| Compound | Space group | Case | Method | Remark | Mean electron effective mass [electron masses] |
|---|---|---|---|---|---|
| In2ScAlO6 | No. 187 | - | DFT (PBEsol) | - | 0.27 |
| SrCaTiSnO6 | No. 82 | -0.5% biaxial strain in the (100) plane | DFT (LDA) | doubtful | 0.65 |
| Ga3AlO6 | No. 155 | - | DFT (PBEsol) | - | 0.27 |
| thortveitite-type Sc2Si2O7 | - | +2% biaxial strain in the (001) plane | DFT (PBEsol) | doubtful: the differences between the cells may be largely numerical noise or rounding | 2.04 |
| SnSi5Ge6 | No. 5 | +2% biaxial strain in the (010) plane, other dimensions held | DFT (PBE) | doubtful: the gap is so narrow that the bands may be inverted | 0.13 |
| Ga2InP2As | No. 44 | - | PBE+D3(BJ) | - | 0.07 |
| B3P2As | No. 119 | +0.5% uniaxial strain along [100] | r²SCAN+D3(BJ) | - | 0.32 |
| Ce3ZrO8 | No. 15 | +1.2% biaxial strain in the (010) plane | DFT (PBEsol) | doubtful | 7.93 |
| ZnIn2S4 | Aem2 | - | DFT (r2SCAN) | - | 0.22 |
| Cs2PbSe3 | No. 12 | - | DFT (r2SCAN) | doubtful | 1.81 |
| WMoS3Se | No. 156 | +1% biaxial strain in the (0001) plane | rev-vdW-DF2 | - | 0.64 |
| Pb3Ti2SnO9 | Cm | +1.5% biaxial strain in the (001) plane, other dimensions held | DFT (PBE) | - | 0.99 |
| Li2HfWO6 | C2 | +0.8% uniaxial strain along [001] | DFT (PBE) | doubtful | 3.57 |
| GeSi3O8 | No. 65 | -0.8% biaxial strain in the (001) plane | DFT (PBEsol) | - | 0.43 |
| MgZnO2 | No. 156 | +3% biaxial strain in the (0001) plane | mBJ | - | 0.42 |
| YSc3Al2N6 | C2 | +2% biaxial strain in the (001) plane, other dimensions held | DFT (r2SCAN) | - | 0.36 |
| BAlN2 | No. 115 | -1% biaxial strain in the (001) plane | DFT (LDA) | - | 0.42 |
| W2Se3Te | - | 2D sheet, +3.2% biaxial strain in its plane | DFT (LDA) | - | 0.27 |
| LaYAl2O6 | No. 121 | - | DFT (PBEsol) | - | 0.63 |
| ZnGeN2 | No. 166 | - | DFT (PBEsol) | - | 0.43 |
| SnZnS2 | No. 187 | at 0.5 GPa | DFT (LDA) | - | 0.55 |
| Mg5Zn2O7 | No. 12 | +4.5% uniaxial strain along [010], other dimensions held | DFT (r2SCAN) | - | 0.32 |
| SnSi7C8 | No. 156 | - | DFT (PBE) | - | 0.39 |
| Mo2Se3Te | No. 44 | +3% biaxial strain in the (010) plane | rev-vdW-DF2 | - | 0.68 |